First-principles data

We ran DFT-r2SCAN on MnPt2Zn8 in Immm and found that its electron occupation of the 3d subshell per manganese atom is 5.8, its band center ε_3d − EF of occupied Mn states is -3.03 eV, its electron occupation of the 5d subshell per platinum atom is 9.4, its band center ε_5d − EF of occupied Pt states is -3.63 eV, its electron occupation of the 3d subshell per zinc atom is 10 and its band center ε_3d − EF of occupied Zn states is -7.60 eV.

We ran DFT-r2SCAN on Ba2Mg6Zn3 in P-62m and found that its electron occupation of the 5p subshell per barium atom is 6.0, its band center ε_5p − EF of occupied Ba states is -13.81 eV, its electron occupation of the 3d subshell per zinc atom is 10 and its band center ε_3d − EF of occupied Zn states is -7.25 eV.

We ran DFT-r2SCAN on Zn11Ga17Al in Cm and found that its electron occupation of the 3d subshell per zinc atom is 9.9, its band center ε_3d − EF of occupied Zn states is -7.89 eV, its electron occupation of the 4s subshell per gallium atom is 1.4, its band center ε_4s − EF of occupied Ga states is -5.76 eV, its electron occupation of the 4p subshell per gallium atom is 2.3 and its band center ε_4p − EF of occupied Ga states is -4.19 eV.

When Pd12InGa3 in P4/mmm is calculated with DFT-r2SCAN, the electron occupation of the 4d subshell per palladium atom is 9.3, the band center ε_4d − EF of occupied Pd states is -2.65 eV, the electron occupation of the 5s subshell per indium atom is 1.1, the band center ε_5s − EF of occupied In states is -6.05 eV, the electron occupation of the 5p subshell per indium atom is 1.9 and the band center ε_5p − EF of occupied In states is -3.64 eV.

We ran DFT-r2SCAN on Mg6Pd2Cu in P-3m1 and found that its electron occupation of the 4d subshell per palladium atom is 9.7, its band center ε_4d − EF of occupied Pd states is -3.18 eV, its electron occupation of the 3d subshell per copper atom is 9.9 and its band center ε_3d − EF of occupied Cu states is -3.08 eV.

When Cr2Al in P-3m1 is calculated with DFT-r2SCAN, the electron occupation of the 3d subshell per chromium atom is 5.1, the band center ε_3d − EF of occupied Cr states is -2.53 eV, the electron occupation of the 3p subshell per aluminum atom is 2.5 and the band center ε_3p − EF of occupied Al states is -3.84 eV.

We ran DFT-r2SCAN on La2Pt4GaGe3 in P-4m2 and found that its electron occupation of the 5d subshell per lanthanum atom is 2.1, its band center ε_5d − EF of occupied La states is -2.79 eV, its electron occupation of the 4f subshell per lanthanum atom is 0.2, its band center ε_4f − EF of occupied La states is -2.22 eV, its electron occupation of the 5d subshell per platinum atom is 8.9 and its band center ε_5d − EF of occupied Pt states is -3.80 eV.

When CuZn2SbSe4 in I-42m is calculated with r²SCAN+rVV10, the electron occupation of the 5p subshell per antimony atom is 2.5, the electron occupation of the 4p subshell per selenium atom is 4.9 and the normalized first moment of the occupied Se 4p projected density of states about the VBM is -3.78 eV.

We ran r²SCAN+rVV10 on C16H13ClO3S in P-1 and found that its electron occupation of the 2p subshell per carbon atom is 2.8, its normalized first moment of the occupied C 2p projected density of states about the VBM is -4.75 eV, its electron occupation of the 1s subshell per hydrogen atom is 0.7, its normalized first moment of the occupied H 1s projected density of states about the VBM is -5.35 eV, its electron occupation of the 2p subshell per oxygen atom is 4.5 and its normalized first moment of the occupied O 2p projected density of states about the VBM is -4.18 eV.

When V10Ge6B in P-31m is calculated with DFT-r2SCAN, the electron occupation of the 2p subshell per boron atom is 2.6 and the band center ε_2p − EF of occupied B states is -3.33 eV.

We ran r²SCAN+rVV10 on C20H15ClN2O in P-1 and found that its electron occupation of the 2p subshell per nitrogen atom is 3.5, its normalized first moment of the occupied N 2p projected density of states about the VBM is -6.12 eV, its electron occupation of the 3p subshell per chlorine atom is 5.7 and its normalized first moment of the occupied Cl 3p projected density of states about the VBM is -0.80 eV.

When MnAu6Zn8 in R-3 is calculated with DFT-r2SCAN, the electron occupation of the 3d subshell per manganese atom is 5.5, the band center ε_3d − EF of occupied Mn states is -3.57 eV, the electron occupation of the 5d subshell per gold atom is 9.8, the band center ε_5d − EF of occupied Au states is -5.16 eV, the electron occupation of the 3d subshell per zinc atom is 10 and the band center ε_3d − EF of occupied Zn states is -7.47 eV.

We ran r²SCAN+rVV10 on Ba2YInS5 in Cmc21 and found that its electron occupation of the 5p subshell per barium atom is 6.0, its normalized first moment of the occupied Ba 5p projected density of states about the VBM is -11.61 eV, its electron occupation of the 4d subshell per yttrium atom is 1.8, its electron occupation of the 5s subshell per indium atom is 0.9, its normalized first moment of the occupied In 5s projected density of states about the VBM is -6.10 eV and its electron occupation of the 5p subshell per indium atom is 1.6.

When NaHgPaCl6 in P-31c is calculated with r²SCAN+rVV10, the electron occupation of the 5d subshell per mercury atom is 10, the normalized first moment of the occupied Hg 5d projected density of states about the VBM is -3.70 eV, the electron occupation of the 6d subshell per protactinium atom is 2.5, the electron occupation of the 5f subshell per protactinium atom is 1.6, the normalized first moment of the occupied Pa 5f projected density of states about the VBM is -2.76 eV and the electron occupation of the 3p subshell per chlorine atom is 5.3.

When RbPb2PuO6 in R3 is calculated with r²SCAN+U, the electron occupation of the 4p subshell per rubidium atom is 5.9, the normalized first moment of the occupied Rb 4p projected density of states about the VBM is -9.60 eV, the electron occupation of the 6s subshell per lead atom is 1.8, the normalized first moment of the occupied Pb 6s projected density of states about the VBM is -5.57 eV, the electron occupation of the 6p subshell per lead atom is 0.9 and the normalized first moment of the occupied Pb 6p projected density of states about the VBM is -3.05 eV.

When C24H14O in P21 is calculated with r²SCAN+rVV10, the electron occupation of the 2p subshell per carbon atom is 2.8, the normalized first moment of the occupied C 2p projected density of states about the VBM is -5.07 eV, the electron occupation of the 1s subshell per hydrogen atom is 0.7, the normalized first moment of the occupied H 1s projected density of states about the VBM is -6.33 eV, the electron occupation of the 2p subshell per oxygen atom is 4.6 and the normalized first moment of the occupied O 2p projected density of states about the VBM is -5.76 eV.

We ran DFT-r2SCAN on Hf3Pd2N in Cmmm and found that its electron occupation of the 5d subshell per hafnium atom is 2.7, its band center ε_5d − EF of occupied Hf states is -2.73 eV, its electron occupation of the 4d subshell per palladium atom is 9.2, its band center ε_4d − EF of occupied Pd states is -3.71 eV, its electron occupation of the 2p subshell per nitrogen atom is 4.1 and its band center ε_2p − EF of occupied N states is -5.27 eV.

We ran DFT-r2SCAN on NbCoRhPd in Pmmm and found that its electron occupation of the 4d subshell per niobium atom is 4.1, its band center ε_4d − EF of occupied Nb states is -3.26 eV, its electron occupation of the 3d subshell per cobalt atom is 7.7, its band center ε_3d − EF of occupied Co states is -2.19 eV, its electron occupation of the 4d subshell per rhodium atom is 8.3 and its band center ε_4d − EF of occupied Rh states is -3.17 eV.

When Mg12Au2Ga5 in C2/m is calculated with DFT-r2SCAN, the electron occupation of the 5d subshell per gold atom is 9.7, the band center ε_5d − EF of occupied Au states is -5.48 eV, the electron occupation of the 4s subshell per gallium atom is 1.6, the band center ε_4s − EF of occupied Ga states is -6.38 eV, the electron occupation of the 4p subshell per gallium atom is 3.3 and the band center ε_4p − EF of occupied Ga states is -2.97 eV.

We ran DFT-r2SCAN on La2Ni4Ge3Si in P-4m2 and found that its electron occupation of the 4s subshell per germanium atom is 1.4, its band center ε_4s − EF of occupied Ge states is -8.90 eV, its electron occupation of the 4p subshell per germanium atom is 3.0, its band center ε_4p − EF of occupied Ge states is -3.13 eV, its electron occupation of the 3p subshell per silicon atom is 2.9 and its band center ε_3p − EF of occupied Si states is -3.40 eV.

We ran r²SCAN+rVV10 on RbPbPaS4 in Imma and found that its electron occupation of the 4p subshell per rubidium atom is 6.0, its normalized first moment of the occupied Rb 4p projected density of states about the VBM is -10.34 eV, its electron occupation of the 6s subshell per lead atom is 1.9, its normalized first moment of the occupied Pb 6s projected density of states about the VBM is -6.65 eV, its electron occupation of the 6p subshell per lead atom is 1.5 and its electron occupation of the 6d subshell per protactinium atom is 2.7.

When NbV4Cr5 in P4/mmm is calculated with DFT-r2SCAN, the electron occupation of the 4d subshell per niobium atom is 4.3, the band center ε_4d − EF of occupied Nb states is -2.25 eV, the electron occupation of the 3d subshell per vanadium atom is 3.9, the band center ε_3d − EF of occupied V states is -1.51 eV, the electron occupation of the 3d subshell per chromium atom is 5.2 and the band center ε_3d − EF of occupied Cr states is -1.60 eV.

We ran DFT-r2SCAN on GaAlN2 in P3m1 and found that its electron occupation of the 4s subshell per gallium atom is 0.7, its normalized first moment of the occupied Ga 4s projected density of states about the VBM is -7.13 eV, its electron occupation of the 4p subshell per gallium atom is 1.0, its normalized first moment of the occupied Ga 4p projected density of states about the VBM is -3.15 eV, its electron occupation of the 3p subshell per aluminum atom is 0.8 and its normalized first moment of the occupied Al 3p projected density of states about the VBM is -3.23 eV.

We ran DFT-r2SCAN on V2CoIrSi2 in Pm and found that its electron occupation of the 3p subshell per silicon atom is 3.1 and its normalized first moment of the occupied Si 3p projected density of states about the VBM is -3.26 eV.

We ran DFT-r2SCAN on KCuPdO2 in Imma and found that its electron occupation of the 3p subshell per potassium atom is 6.0, its normalized first moment of the occupied K 3p projected density of states about the VBM is -13.85 eV, its electron occupation of the 3d subshell per copper atom is 9.5, its normalized first moment of the occupied Cu 3d projected density of states about the VBM is -1.90 eV, its electron occupation of the 4d subshell per palladium atom is 8.6 and its normalized first moment of the occupied Pd 4d projected density of states about the VBM is -2.52 eV.

We ran r²SCAN+rVV10 on Ba4AsOTe in Cmcm and found that its electron occupation of the 5p subshell per barium atom is 5.9, its band center ε_5p − EF of occupied Ba states is -14.88 eV, its electron occupation of the 4s subshell per arsenic atom is 1.8, its band center ε_4s − EF of occupied As states is -10.49 eV, its electron occupation of the 4p subshell per arsenic atom is 4.8 and its band center ε_4p − EF of occupied As states is -2.54 eV.

When H2SeO4 in P212121 is calculated with r²SCAN+rVV10, the electron occupation of the 1s subshell per hydrogen atom is 0.4, the normalized first moment of the occupied H 1s projected density of states about the VBM is -7.12 eV, the electron occupation of the 4p subshell per selenium atom is 1.5, the normalized first moment of the occupied Se 4p projected density of states about the VBM is -5.48 eV, the electron occupation of the 2p subshell per oxygen atom is 4.8 and the normalized first moment of the occupied O 2p projected density of states about the VBM is -2.37 eV.

We ran DFT-r2SCAN on Cr2Ni3Pt3 in Pmmm and found that its electron occupation of the 3d subshell per chromium atom is 4.9, its band center ε_3d − EF of occupied Cr states is -2.34 eV, its electron occupation of the 3d subshell per nickel atom is 8.8, its band center ε_3d − EF of occupied Ni states is -1.86 eV, its electron occupation of the 5d subshell per platinum atom is 9.0 and its band center ε_5d − EF of occupied Pt states is -4.00 eV.

When Ag2CuBrCl2 in Cmc21 is calculated with r²SCAN+rVV10, the electron occupation of the 4d subshell per silver atom is 9.9, the normalized first moment of the occupied Ag 4d projected density of states about the VBM is -3.02 eV, the electron occupation of the 3d subshell per copper atom is 9.8, the normalized first moment of the occupied Cu 3d projected density of states about the VBM is -0.98 eV, the electron occupation of the 4p subshell per bromine atom is 5.5 and the normalized first moment of the occupied Br 4p projected density of states about the VBM is -3.59 eV.

When La2HfPt4Si3 in P-4m2 is calculated with DFT-r2SCAN, the electron occupation of the 5d subshell per lanthanum atom is 2.2, the band center ε_5d − EF of occupied La states is -2.76 eV, the electron occupation of the 4f subshell per lanthanum atom is 0.2, the band center ε_4f − EF of occupied La states is -2.30 eV, the electron occupation of the 5d subshell per hafnium atom is 3.0 and the band center ε_5d − EF of occupied Hf states is -2.96 eV.

We ran r²SCAN+rVV10 on C4H3BF2LiNO4 in Pnma and found that its electron occupation of the 2p subshell per nitrogen atom is 3.6, its normalized first moment of the occupied N 2p projected density of states about the VBM is -1.90 eV, its electron occupation of the 1s subshell per hydrogen atom is 0.6, its normalized first moment of the occupied H 1s projected density of states about the VBM is -3.93 eV, its electron occupation of the 2p subshell per fluorine atom is 5.5 and its normalized first moment of the occupied F 2p projected density of states about the VBM is -3.57 eV.

We ran DFT-r2SCAN on PtCu7Zn4 in P-1 and found that its electron occupation of the 5d subshell per platinum atom is 9.3, its band center ε_5d − EF of occupied Pt states is -3.52 eV, its electron occupation of the 3d subshell per copper atom is 9.8, its band center ε_3d − EF of occupied Cu states is -3.15 eV, its electron occupation of the 3d subshell per zinc atom is 10 and its band center ε_3d − EF of occupied Zn states is -7.80 eV.